Simulation summary

Q: What does r2SCAN molecular dynamics give for one impact of a neutral 35 eV Ar atom on p(2×2)-reconstructed clean Si(100) with buckled dimers (normal incidence, aimed at a point 0.1 Å from the middle of the widest gap between the top atoms, trajectory passing 2.00 Å from a Si atom 1.4 Å below the top and 0.10 Å from a Si atom 2.7 Å below the top, slab at 0 K, at peak force on the projectile) (remark: one trajectory, not a mean)?
A: The force on the projectile is 44.8 eV/Å, the distance from the projectile to the nearest Si atom is 1.48 Å and the kinetic energy of the projectile is 9.84 eV.

Task: estimate the r2SCAN molecular dynamics result for one impact of a neutral 25 eV Br atom on HfO₂(-111) (monoclinic, fluorinated, 18.3 F/nm²) (normal incidence, b(F) = 1.14 Å and b(Hf) = 1.30 Å, with F 1.0 Å above and Hf 0.5 Å below the top, Ts = 0 K, taken at maximum projectile force) (remark: one trajectory, not a mean).
Answer: force on the projectile 24.2 eV/Å, distance from the projectile to the nearest Hf atom 1.96 Å, depth of the projectile (below the host's highest atom, negative above it) -0.75 Å and kinetic energy of the projectile 6.51 eV

Q: What does r2SCAN molecular dynamics give for one impact of a neutral 8 eV He atom on bare W(100) (incident along the normal, on a line that passes 1.29 Å from W at the top and 1.64 Å from W at the top, slab at 0 K, at the moment of the greatest force on the projectile) (remark: one trajectory, not a mean)?
A: The force on the projectile is 12.7 eV/Å, the distance from the projectile to the nearest W atom is 1.46 Å, the depth of the projectile (below the host's highest atom, negative above it) is -0.74 Å and the kinetic energy of the projectile is 3.60 eV.

Task: estimate the r2SCAN molecular dynamics result for one impact of a neutral 35 eV Ar atom on monolayer of WSe2 (incident along the normal, aimed at a point 0.1 Å from the middle of the widest gap between the top atoms, on a line that passes 1.81 Å from Se at the top and 1.94 Å from Se at the top, slab at 0 K, at the moment of the greatest force on the projectile) (remark: one trajectory, not a mean).
Answer: force on the projectile 15.5 eV/Å, distance from the projectile to the nearest Se atom 1.99 Å, depth of the projectile (below the host's highest atom, negative above it) -0.70 Å and kinetic energy of the projectile 21.61 eV

Q: What does r2SCAN molecular dynamics give for one impact of a neutral 50 eV Ar atom on GaN(0001) covered with ¾ Cl per top-layer Ga (incident along the normal, on a line that passes 1.65 Å from Cl 1.8 Å above the top and 1.91 Å from Cl 1.8 Å above the top, slab at 0 K, at the moment of the greatest force on the projectile) (remark: one trajectory, not a mean)?
A: The force on the projectile is 86.5 eV/Å, the distance from the projectile to the nearest Ga atom is 1.36 Å and the depth of the projectile (below the host's highest atom, negative above it) is -1.19 Å.

Q: What does r2SCAN molecular dynamics give for one impact of a neutral 25 eV Xe atom on molybdenum (110) with 0.5 monolayer of adsorbed oxygen in threefold hollow sites, forming a (2×1) superstructure (incident along the normal, on a line that passes 0.97 Å from Mo 0.1 Å below the top and 1.70 Å from Mo at the top, slab at 0 K, at the moment of the greatest force on the projectile) (remark: one trajectory, not a mean)?
A: The force on the projectile is 33.0 eV/Å, the distance from the projectile to the nearest Mo atom is 1.96 Å, the depth of the projectile (below the host's highest atom, negative above it) is -1.45 Å and the kinetic energy of the projectile is 10.87 eV.

Q: What does r2SCAN molecular dynamics give for one impact of a neutral 35 eV Ar atom on bare (100)-oriented TiN surface (normal-incidence trajectory aimed 0.1 Å off the highest atom (N), 0.10 Å from N at the top and 0.10 Å from Ti at depth 2.2 Å below the top, slab at 0 K, at the moment the force on the projectile is greatest) (remark: one trajectory, not a mean)?
A: The force on the projectile is 23.2 eV/Å, the distance from the projectile to the nearest N atom is 1.56 Å, the depth of the projectile (below the host's highest atom, negative above it) is -0.78 Å and the kinetic energy of the projectile is 9.80 eV.

Task: estimate the r2SCAN molecular dynamics result for one impact of a neutral 50 eV Ar atom on self-supported h-BN sheet one atomic layer thick (incident at 75° from the normal, on a line that passes 1.94 Å from N at the top and 1.56 Å from B at the top, slab at 0 K, at the moment of the greatest force on the projectile) (remark: one trajectory, not a mean).
Answer: force on the projectile 7.9 eV/Å, distance from the projectile to the nearest B atom 2.18 Å, depth of the projectile (below the host's highest atom, negative above it) -1.91 Å and kinetic energy of the projectile 45.53 eV